Within r2SCAN+rVV10, a Cl atom (bonded to Si of the surface) of reacted TaCl5 (split into Cl4Ta (on Si) and Cl (on Si)) on clean Si(100)-p(2×2) with buckled dimers (coverage 0.85 per nm²) (remark: other products may be lower) is found to have a Cl–Si bond length to the surface of 2.08 angstrom and a height above the topmost non-hydrogen atom of the adsorbate-free surface of 1.5 angstrom.
gaseous MoCl(CO)2 (name: dicarbonylchloromolybdenum) was studied in r2SCAN-D4//ωB97X-D3(BJ) (remark: not checked against measurements; a ground state's spin is unsure), where its vertical ionization potential equals 8.49 eV, its adiabatic ionization energy equals 7.91 eV, its vertical first electron affinity equals 2.14 eV and its EA_adiab equals 2.54 eV.
H_i point defect near the interface of a-HfO2 on a-InGa3Zn2O8 (0.6 Å into the amorphous InGa3Zn2O8 from interface 2, bonded to 1 O at charge +1, bonded to 1 Ga + 1 Hf at charge -1) was studied in HSE06 (remark: one site in one model; one charge is only metastable; this method missed its lab check), where its trap energy E_T − E_V for the +1/0 transition, with respect to the a-InGa3Zn2O8 valence band equals 5.59 eV, its trap level (+1/0) below E_C of a-InGa3Zn2O8 equals -2.73 eV, its trap energy E_T − E_V for the +1/0 transition, with respect to the a-HfO2 valence band equals 5.51 eV and its trap level (+1/0) below E_C of a-HfO2 equals 0.04 eV.
Within PBEsol ΔSCF on r2SCAN+rVV10 geometries, a surface Co atom (bonded to 9 Co, and to Si and Cl of the adsorbate; 0.2 Å above the adsorbate-free surface's top heavy atom) beside reacted Si(nPr)Cl3 (split into C3H7ClSi (on Co) and 2 × Cl (on Co)) on adsorbate-free Co (0001) facet (coverage 1.19 per nm²) (remark: its lab check passed, but had no case like this; its calibration, in a metal, may not carry over; other products may be lower; about the mean of a spin-split line) is found to have a BE(Co 2p3/2) relative to the Fermi edge with single-line experimental calibration of 778.17 eV.
Within r2SCAN+rVV10//rev-vdW-DF2, the elementary step CCCHCHCC* + * → CCHCHCC* + C* on Mo(110) (remark: not checked against measurements) is found to have a Δ_rE for separately adsorbed species of -0.19 eV.
The reaction In-O + HF → In-F + H-O of one molecule with one In-O bond in In2O3 in the amorphous state (at one 2.08 Å bond picked for a low transition state, with the attacked In bonded to 5 O, and the leaving O to 3 In at angles of 118° and 119° to the bond) was studied in r2SCAN+rVV10 (remark: a learned potential made the glass; the molecule falls apart with no barrier; the attacked bond doesn't fully break), where its computed supercell band gap at Γ in the product state equals 1.17 eV.
Within DD-PBE0, F_O in a-Ga2O3 (at an O site originally bonded to Ga at 1.79 Å, Ga at 1.86 Å, Ga at 1.98 Å, Fermi level at the conduction band minimum, against ½F2 and ½O2) (remark: a learned potential made the glass; not checked against measurements; one site in one model; the ion has left its site, so it's more like an interstitial near a neutral vacancy) is found to have a formation energy in charge state -1 of 0.04 eV.
the gas-phase reaction WOCl2 → WCl2 + O was studied in a collision-limit estimate on ωB97M(2)//PBE0-D3(BJ) with Lindemann falloff (remark: not checked against measurements; a ground state's spin is unsure), where its common logarithm of an upper bound to k in s⁻¹ at 300 °C, N2 bath gas at 100 Pa equals -53.8.
the dissociative attachment process e + TiCl4(CO) → Cl + TiCl3(CO)⁻ in the gas phase was studied in ωB97M-V//ωB97X-D3(BJ) (remark: not checked against measurements), where its thermochemical threshold at 0 K equals 0.42 eV.
Within rev-vdW-DF2, (3-aminopropyl)triethoxysilane adsorbed on TiN(111), with a full layer of O in the places of the next N, and H on one O in three (coverage 0.62 per nm², reacted: SiC9H24NO3 (with H from the surface, unbound)) (remark: not checked against measurements; an idealized termination; other products may be lower) is found to have an E_ads for reactive adsorption from the gas phase (negative if exothermic) of -1.89 eV.
Within optB88-vdW//rev-vdW-DF2, the reaction Ru(tmm)(CO)3(g) + 4 (CH3)2NNH2(g) → Ru(s) + 4 CH3NCH2(g) + 4 HCN(g) + 3 CO(g) + 7 H2(g) (tmm: trimethylenemethane) (remark: this method missed its lab check, putting depositions too far uphill) is found to have an electronic reaction energy ΔE_r of 9.03 eV, a Gibbs reaction energy at 200 °C, all gases at 1 bar each of -2.09 eV, a Gibbs reaction energy at 300 °C, all gases at 1 bar each of -3.96 eV and a Gibbs reaction energy at 400 °C, all gases at 1 bar each of -5.85 eV.
Within r2SCAN on r2SCAN+rVV10 geometries, a C atom (in C6H16NSi; bonded to 2 H, N and C; one of 2 alike) of the adsorbed product of the step O-H* + SiMe3(NEt2) → O-SiMe2(NEt2)* + CH4 on silanol-terminated SiO2 (α-cristobalite, (101) face) with 4.9 single ≡Si–OH sites per nm² (coverage 0.61 per nm²) (remark: the product may have lower forms) is found to have a ground-state Bader charge of C of 0.32 e, a Bader charge on core-ionised C, counting the hole's positive charge of -0.76 e, an adsorbate's uptake of Bader electrons in response to core ionisation (overstates the charge transfer) of 0.07 and a spread of the C 1s initial-state shifts across like atoms (highest minus lowest) of 0.23 eV.
Within ωB97M-V/C-PCM//B3LYP-D4 with no outer waters, aqueous complex formation ([Ni(H2O)6]^2+ + C3H3N2^- = [Ni(C3H4N2)(OH)(H2O)4]^+ + H2O) (ligand, in any protonation state: imidazole) (remark: the same calculation in ωB97M-V/SMD missed its lab check) is found to have a base-10 logarithm of the binding constant K at 25 °C of 14.6.
the gas-phase dissociative ionization e⁻ + Mo(CO)(CNMe) → Mo(CNMe) + CO⁺ + 2 e⁻ (CNMe: methyl isocyanide) was studied in ωB97M-V//ωB97X-D3(BJ) (remark: not checked against measurements; a ground state's spin is unsure), where its thermochemical threshold at 0 K equals 15.58 eV.
Within r2SCAN on r2SCAN+rVV10 geometries, an F atom (bonded to Si, and to Al of the surface; one of 2 alike) of intact adsorbed SiF4 on AlN(10-10) (clean surface) (coverage 1.08 per nm²) (remark: at best metastable, as a reacted form is lower) is found to have a ground-state Bader charge of F of -0.87 e.
a Pca2_1 HfO2 (011) slab in vacuum (8 cation layers) (polar axis c, with 1 × (O²⁻ added on the positive face and O²⁻ taken off on the negative face) per 37 Å² cell) was studied in HSE06 on r2SCAN+rVV10 geometries (remark: not checked against measurements; includes the effect of the field from its faces' net charge; it may have no barrier to the lower form; rough, as the bare film leaves this phase; only metastable), where its formation energy per surface charge pair, referenced to the bare film (negative values are favorable) equals 2.081 eV.